TASK on r2SCAN geometries predicts that hafnium-doped P6₃mc ZnO with 2.08% substitution on the zinc sublattice (8.8×10²⁰ dopant atoms/cm³) (periodic neutral impurities, r2SCAN lattice of the undoped host, spin-orbit coupling neglected) (remark: the same calculation in HSE06 missed its lab check) has a height of the Fermi level above the valence band top of 3.363 eV, an optical band gap widening of 1.480 eV, an optical (conductivity) effective mass of electrons of 0.510 mₑ and an unscreened free-carrier plasma energy of 2.18 eV.
LAK on r2SCAN geometries predicts that SnO2 (P42/mnm) with P on 6.25% of the Sn sites (1.7×10²¹ cm⁻³) (periodic array of neutral dopants, at the undoped r2SCAN lattice, no spin-orbit coupling) (remark: the same calculation in HSE06 missed its lab check; the Fermi level is uncertain) has a height of the Fermi level above the valence band top of 3.256 eV and an optical band gap widening of 1.304 eV.
DFT (r2SCAN) predicts that the 4H polytype of SiC (P6₃mc) with phosphorus substituted for 2.78% of its carbon atoms (1.3×10²¹ dopants per cm³) (ordered neutral h-site dopants, 4 Si neighbors, undoped-host lattice (r2SCAN), site sym. 3m, w/o SOC) (remark: the same calculation in HSE06 missed its lab check; another form is close in energy, and other methods may prefer it) has a height of the Fermi level above the valence band top of 2.816 eV, an optical (conductivity) effective mass of electrons of 0.450 mₑ and an unscreened free-carrier plasma energy of 2.03 eV.
TASK on r2SCAN geometries predicts that InGaZnO4 (R3m) with F on 6.25% of the O sites (3.1×10²¹ cm⁻³) (crystal with Ga and Zn in separate layers, periodic array of neutral dopants, site beside 1 Ga and 3 Zn, at the undoped r2SCAN lattice, site symmetry 3m, no spin-orbit coupling) (remark: the same calculation in HSE06 missed its lab check; another form is close in energy, and other methods may prefer it) has a height of the Fermi level above the valence band top of 4.609 eV, an optical band gap widening of 1.946 eV, an optical (conductivity) effective mass of electrons of 0.650 mₑ and an unscreened free-carrier plasma energy of 2.55 eV.
HSE06 on r2SCAN geometries predicts that heavily lutetium-doped ZnO (P63mc, 6.25% of the zinc replaced, 2.6×10²¹ dopant atoms/cm³) (periodic neutral impurities, r2SCAN lattice of the undoped host, spin-orbit coupling neglected) (remark: this method missed its lab check) has a height of the Fermi level above the valence band top of 4.093 eV, an optical band gap widening of 1.818 eV, an optical (conductivity) effective mass of electrons of 0.532 mₑ and an unscreened free-carrier plasma energy of 2.62 eV.
HSE06 on r2SCAN geometries gives the 4H polytype of SiC (P6₃mc) with antimony substituted for 6.25% of its silicon atoms (3.0×10²¹ dopants per cm³) (neutral dopant in a periodic supercell, quasi-cubic site with 4 C neighbors, undoped r2SCAN lattice parameters, 3m site symmetry, without SOC) (remark: this method missed its lab check; another form is close in energy, and other methods may prefer it; the Fermi level is uncertain) a height of the Fermi level above the valence band top of 3.505 eV.
DFT (r2SCAN) predicts that β-Ga2O3 (C2/m) with Ta on 2.5% of the Ga sites (9.5×10²⁰ cm⁻³) (periodic array of neutral dopants, site beside 6 O, at the undoped r2SCAN lattice, no spin-orbit coupling) (remark: the same calculation in HSE06 missed its lab check) has a height of the Fermi level above the valence band top of 4.064 eV, an optical band gap widening of 1.105 eV, an optical (conductivity) effective mass of electrons of 0.438 mₑ and an unscreened free-carrier plasma energy of 1.73 eV.
HSE06 on r2SCAN geometries gives In2O3 (Ia-3) with Si on 3.12% of the In sites (9.5×10²⁰ cm⁻³) (periodic array of neutral dopants, site beside 6 O, at the undoped r2SCAN lattice, site symmetry -3, no spin-orbit coupling) (remark: this method missed its lab check; another form is close in energy, and other methods may prefer it) a height of the Fermi level above the valence band top of 3.619 eV, an optical band gap widening of 1.044 eV, an optical (conductivity) effective mass of electrons of 0.376 mₑ and an unscreened free-carrier plasma energy of 1.87 eV.
LAK on r2SCAN geometries predicts that InGaZnO4 (R3m) containing 3.1×10²¹ cm⁻³ of Si_In defects (25% of In sites) (layered Ga/Zn ordering, periodically repeated neutral impurities, r2SCAN lattice of the pure host crystal, spin-orbit coupling not included) (remark: the same calculation in HSE06 missed its lab check) has a height of the Fermi level above the valence band top of 3.579 eV, an optical band gap widening of 1.606 eV, an optical (conductivity) effective mass of electrons of 0.705 mₑ and an unscreened free-carrier plasma energy of 2.45 eV.
LAK on r2SCAN geometries predicts that Ge (Fd-3m) with Bi on 1.56% of the Ge sites (6.8×10²⁰ cm⁻³) (periodic array of neutral dopants, at the undoped r2SCAN lattice, no spin-orbit coupling, conduction band edge taken at L) (remark: the same calculation in HSE06 missed its lab check; the sampled k-points may miss some valleys) has a height of the Fermi level above the valence band top of 1.064 eV, an optical band gap widening of 0.306 eV, an optical (conductivity) effective mass of electrons of 0.189 mₑ and an unscreened free-carrier plasma energy of 2.23 eV.
LAK on r2SCAN geometries predicts that heavily hydrogen-doped ZnO (P63mc, 2.78% of the oxygen replaced, 1.2×10²¹ dopant atoms/cm³) (periodic dopant array, charge state q = 0, cell fixed to the undoped r2SCAN lattice, local symmetry 3m, no SOC) (remark: the same calculation in HSE06 missed its lab check; another form is close in energy, and other methods may prefer it) has a height of the Fermi level above the valence band top of 2.632 eV, an optical band gap widening of 1.305 eV, an optical (conductivity) effective mass of electrons of 0.544 mₑ and an unscreened free-carrier plasma energy of 1.73 eV.
LAK on r2SCAN geometries predicts that InAs (F-43m) at 6.25% Te occupancy of the As site (1.1×10²¹ Te atoms per cm³) (neutral dopants in a periodic supercell, lattice constants fixed at the undoped r2SCAN+rVV10 values, without SOC) (remark: the same calculation in HSE06 missed its lab check; the sampled k-points may miss some valleys) has a height of the Fermi level above the valence band top of 1.933 eV, an optical band gap widening of 1.451 eV, an optical (conductivity) effective mass of electrons of 0.270 mₑ and an unscreened free-carrier plasma energy of 2.38 eV.
LAK on r2SCAN geometries predicts that 4H-SiC (P63mc) with As on 2.78% of the C sites (1.3×10²¹ cm⁻³) (periodic array of neutral dopants, site beside 4 Si (hexagonal), at the undoped r2SCAN lattice, site symmetry 3m, no spin-orbit coupling) (remark: the same calculation in HSE06 missed its lab check; another form is close in energy, and other methods may prefer it) has a height of the Fermi level above the valence band top of 3.035 eV, an optical (conductivity) effective mass of electrons of 0.460 mₑ and an unscreened free-carrier plasma energy of 2.01 eV.
DFT (r2SCAN) predicts that InGaZnO4 (R3m) with Ce on 11.1% of the Ga sites (1.4×10²¹ cm⁻³) (crystal with Ga and Zn in separate layers, periodic array of neutral dopants, at the undoped r2SCAN lattice, no spin-orbit coupling) (remark: the same calculation in HSE06 missed its lab check; the band is ill-defined, so it's taken as rigid; dopant states pin the Fermi level, so the carrier count is an estimate) has a height of the Fermi level above the valence band top of 2.517 eV and an optical band gap widening of 0.772 eV.
DFT (r2SCAN) predicts that heavily aluminum-doped ZnO (P63mc, 2.78% of the zinc replaced, 1.2×10²¹ dopant atoms/cm³) (periodic neutral impurities, r2SCAN lattice of the undoped host, spin-orbit coupling neglected) (remark: the same calculation in HSE06 missed its lab check) has a height of the Fermi level above the valence band top of 2.424 eV, an optical band gap widening of 1.329 eV, an optical (conductivity) effective mass of electrons of 0.472 mₑ and an unscreened free-carrier plasma energy of 1.85 eV.
TASK on r2SCAN geometries gives ZnO (P63mc) with Ga on 2.08% of the Zn sites (8.8×10²⁰ cm⁻³) (periodic array of neutral dopants, at the undoped r2SCAN lattice, no spin-orbit coupling) (remark: the same calculation in HSE06 missed its lab check) a height of the Fermi level above the valence band top of 2.975 eV, an optical band gap widening of 1.027 eV, an optical (conductivity) effective mass of electrons of 0.431 mₑ and an unscreened free-carrier plasma energy of 1.68 eV.